The etch step (*Ge)3GeH + HF(g) → (*Ge)3GeF + H2(g) (HF replacing H) on H-terminated Ge(111) (one H per surface Ge atom) (in-plane cell area of 1.25 nm²) was studied in transition-state theory on HSE06-D3(BJ)//r2SCAN+rVV10 (remark: r2SCAN+rVV10 missed its lab check on barriers), where its log10 of the rate of crossing the barrier in s⁻¹ (from the gas at 1 Torr, per free site, 25 °C) equals -19.4, its log10 of the rate of crossing the barrier in s⁻¹ (from the gas at 1 Torr, per free site, 250 °C) equals -9.5, its log10 of the rate of crossing the barrier in s⁻¹ (from the gas at 1 Torr, per free site, 600 °C) equals -4.1 and its log10 of the rate constant of crossing the barrier in s⁻¹ (from the adsorbed state, 25 °C) equals -12.6.

B on Ga's site next to a vacancy of Ga in wurtzite GaN (P63mc) (charge -3, atom: N with 3 Ga at 1.84 to 1.85 Å, 2.1 Å from the defect) was studied in PBEsol ΔSCF on r2SCAN geometries (remark: such values missed their lab check), where its core-level N 1s binding-energy shift (relative to the perfect crystal) equals -2.47 eV.

an isolated neutral H–Ne atom pair (lowest-energy electronic solution found, interaction potential in units of the bare nucleus–nucleus Coulomb energy) was studied in scalar-relativistic r2SCAN (remark: not checked against measurements), where its screening function (0.6 Å apart) equals 0.0582, its screening function (0.7 Å apart) equals 0.0424, its screening function (0.8 Å apart) equals 0.0336, its screening function (0.9 Å apart) equals 0.0278, its screening function (1 Å apart) equals 0.0231 and its screening function (1.1 Å apart) equals 0.0189.

Within r2SCAN ΔSCF on r2SCAN+rVV10 geometries, a B atom (in B2H6; bonded to 4 H, and to Ta of the surface) of reacted B2H6 (rearranged) on TaN(100) (cubic, clean, distorted) (coverage = 0.65/nm2) (remark: not checked against measurements; the thin slab distorts; the surface is metastable, as it has a lower form; the slab is probably too thin, so it may be 0.4 eV off; other products may be lower) is found to have a core-level B 1s binding-energy shift (relative to B bonded to 4 H and B in gaseous B2H6, after adding the adsorbate-free surface's work function) of -3.90 eV, an initial-state part of the B 1s shift (relative to B bonded to 4 H and B in gaseous B2H6, after adding the adsorbate-free surface's work function) of -0.98 eV and a final-state (screening) part of the B 1s shift (relative to B bonded to 4 H and B in gaseous B2H6, after adding the adsorbate-free surface's work function) of -2.92 eV.

Within GGA-PBEsol, the band of the twist of CH2 bonded to two C (one mode per cell) at the reacting site after the step O-H* + Si(nPr)Cl3 → O-Si(nPr)Cl2* + HCl on amorphous SiO2 surface with 4.1 OH groups per nm² (simulation cell of 1.5 nm²) (remark: not checked against measurements; one small patch, and a learned potential made the glass; the product may have lower forms) is found to have an infrared intensity (per cell, field normal to the surface) of 0.0 km/mol.

Within transition-state theory on optB88-vdW//r2SCAN+rVV10, MoO2Cl2 adsorbed on a full inhibitor layer of 1,2,4-triazole (bound by triazole → C2H2N3* + ½ H2; 5.6 per nm²) on clean TiN(100) surface (10 Pa gas pressure, 1.78 nm² cell) (remark: not checked against measurements; with estimated vibrations) is found to have a log10 of the equilibrium fractional coverage by the intact molecule, ignoring reactions (400 °C) of -8.0.

Within r2SCAN+rVV10, wurtzite GaN with Nd on 8.33% of the cation sites (stress-free, one quasi-random Ga44Nd4N48 cell) (remark: this method missed its lab check) is found to have an optical permittivity perpendicular to c of 5.76 and an optical permittivity along c of 5.89.

Within r2SCAN meta-GGA, an O atom (bonded to 2 In and 1 Zn; 2.73 Å from the defect) at an O vacancy holding one H (charge +1; as H on metal; the missing O was bonded to 2 In and 2 Zn; nearest metals Zn at 2.0 Å, In at 2.1 Å, In at 2.4 Å, Zn at 2.6 Å and Zn at 3.1 Å) in amorphous indium gallium zinc oxide with an atomic ratio of In:Ga:Zn = 3:1:1 (remark: not checked against measurements; a learned potential made the glass; without the cell's charged background, about 0.2 eV higher per unit of positive charge; with the core hole its sign may differ) is found to have an initial-state O 1s binding-energy shift (relative to its element's mean in the defect-free film) of -0.43 eV and an initial-state O 1s binding-energy shift (relative to the same atom without the defect) of 0.10 eV.